Q: What does optB88-vdW give for P_{C} in trigonal NbMoCN (P3m1, trigonal) (1 in 9) (remark: doubtful: it includes the strain energy of another functional's geometry)?
A: The substitution energy is 0.6 eV.

Task: estimate the GGA-PBE result for Se_{S} in orthorhombic zirconium silicon sulfide (Cmme, orthorhombic) (under +1.6% of biaxial strain in the (110) plane, 1 in 8) (remark: doubtful: it includes the strain energy of another functional's geometry).
Answer: substitution energy 0.6 eV

Task: estimate the SevenNet-l3i5 (machine-learned potential) result for C_{N} (next to 3 Ga and 1 In) in monoclinic In3Ga2AlN6 (Cm, monoclinic) (1 in 18).
Answer: substitution energy 2.6 eV

Task: estimate the GGA-PBEsol result for Si_{As} (site 1 of 2) in TiP-type zirconium monoarsenide (P6_3/mmc, hexagonal) (1 in 16).
Answer: substitution energy 0.8 eV

Q: What does optB88-vdW give for Al_{Si} (next to 6 Li, 1 Si and 3 Zn) in monoclinic Li2ZnSi3 (Cm, monoclinic) (1 in 12) (remark: doubtful: it includes the strain energy of another functional's geometry)?
A: The substitution energy is 0.4 eV.

Q: What does DFT-LDA give for Zn_{In} in rhombohedral ordered In0.5Ga0.5S0.5Se0.5 (R3m, rhombohedral) (1 in 7) (remark: doubtful: it includes the strain energy of another functional's geometry)?
A: The substitution energy is 0.6 eV.

Q: What does DFT-LDA give for Pb_{Pt} in fluorite-type PtGa2 (1 in 8) (remark: doubtful: it includes the strain energy of another functional's geometry)?
A: The substitution energy is 2.2 eV.

Q: What does RPBE give for Pb_{In} (site 2 of 3) in triclinic ordered In0.75Ga0.25P0.5As0.5 (P1, triclinic) (1 in 12) (remark: doubtful: it includes the strain energy of another functional's geometry)?
A: The substitution energy is 1.1 eV.

Task: estimate the GGA-PBEsol result for Ge_{N} in hexagonal actinium nitride (P6_3mc, hexagonal) (1 in 24).
Answer: substitution energy 2.6 eV

Task: estimate the MACE-MPA-0 (machine-learned potential) result for Nb substituting for Hf (site 2 of 2) in Hf3ZrO8 (Pmm2) (1 in 6).
Answer: substitution energy 2.9 eV

Q: What does optB88-vdW give for Sc substituting for V in rock-salt VC (Fm-3m) (1 in 16) (remark: doubtful: it includes the strain energy of another functional's geometry)?
A: The substitution energy is -0.1 eV.

Task: estimate the GGA-PBEsol result for Mn substituting for Ru in marcasite-type RuAs2 (Pnnm) (1 in 8).
Answer: substitution energy 0.6 eV

Task: estimate the PET-OMat-S (machine-learned potential) result for Ga_{Al} in trigonal ordered In0.5Al0.5N (P3m1, trigonal) (1 in 9).
Answer: substitution energy 1.7 eV

Q: What does GGA-PBE give for C_{N} (site 2 of 7) in monoclinic In5GaAlN7 (Cm, monoclinic) (1 in 21)?
A: The substitution energy is 2.8 eV.

Task: estimate the PBE+D3(BJ) result for Ge_{Ga} (site 2 of 2) in triclinic In2GaSe3 (P1, triclinic) (1 in 6).
Answer: substitution energy 1.4 eV

Task: estimate the PET-OMAD-S (machine-learned potential) result for Si_{As} in trigonal ordered In0.5Ga0.5As0.5Sb0.5 (P3m1, trigonal) (1 in 9).
Answer: substitution energy 0.8 eV

Task: estimate the GGA-PBE result for Ni_{Co} in B2 CoFe (Pm-3m, cubic) (1 in 16).
Answer: substitution energy 0.3 eV

Q: What does MACE-MPA-0 (machine-learned potential) give for Cd_{In} (next to 3 As and 1 Sb) in monoclinic ordered In0.5Ga0.5As0.75Sb0.25 (Pm, monoclinic) (1 in 8)?
A: The substitution energy is 0.2 eV.

Q: What does r²SCAN give for Ag substituting for Pd in ThPd (Pnma) (1 in 16)?
A: The substitution energy is 1.5 eV.

Task: estimate the PBE+D3(BJ) result for Te substituting for Se in TaSe2 (P63/mmc) (1 in 16).
Answer: substitution energy 0.8 eV

Q: What does r²SCAN give for Cu_{Mg} in double perovskite barium magnesium tungstate (1 in 4)?
A: The substitution energy is 5.3 eV.

Q: What does r²SCAN give for S_{Te} (next to 2 Bi and 1 Sb) in triclinic Sc2BiSbSe4Te2 (P1, triclinic) (1 in 6) (remark: doubtful: it includes the strain energy of another functional's geometry)?
A: The substitution energy is -0.3 eV.

Q: What does GGA-PBEsol give for C_{N} in wurtzite boron nitride (1 in 36) (remark: doubtful: it includes the strain energy of another functional's geometry)?
A: The substitution energy is 4.6 eV.

Q: What does PET-OMat-S (machine-learned potential) give for Ni substituting for Cu in CuAu-ordered CuInS2 (P-4m2) (1 in 8)?
A: The substitution energy is 0.6 eV.

Task: estimate the GGA-PBE result for Cd substituting for Al (site 5 of 5) in WMoAl10 (P312) (1 in 40).
Answer: substitution energy 1.3 eV

Q: What does GGA-PBEsol give for O_{N} (site 2 of 3) in monoclinic B4N3P (Cm, monoclinic) (1 in 15)?
A: The substitution energy is 0.2 eV.

Q: What does GGA-PBE give for As substituting for Si in PdSi (P213) (1 in 16)?
A: The substitution energy is 0.4 eV.

Q: What does DFT-LDA give for Sn substituting for P in cristobalite-type BPO4 (I-4) (1 in 5) (remark: doubtful: it includes the strain energy of another functional's geometry)?
A: The substitution energy is 6.2 eV.

Q: What does MACE-MPA-0 (machine-learned potential) give for In_{Ge} in rhombohedral ordered Ge1.5Si1.5N4 (R3, rhombohedral) (1 in 6)?
A: The substitution energy is 1.9 eV.

Task: estimate the r²SCAN result for Sn substituting for Al (next to 4 Ag, 1 Cu and 1 Ni) in NiAg2Cu2Al5 (Cm) (1 in 15) (remark: doubtful: it includes the strain energy of another functional's geometry).
Answer: substitution energy 0.8 eV

Task: estimate the SevenNet-0 (machine-learned potential) result for N_{C} (site 6 of 6) in trigonal SnSi5C6 (P3m1, trigonal) (1 in 24).
Answer: substitution energy -2.7 eV

Q: What does GGA-PBEsol give for C_{N} (next to 4 Hf and 2 Ti) in tetragonal ordered Hf0.5Ti0.5N (P4/mmm, tetragonal) (under +2% of biaxial strain in the (001) plane, 1 in 16)?
A: The substitution energy is 1.7 eV.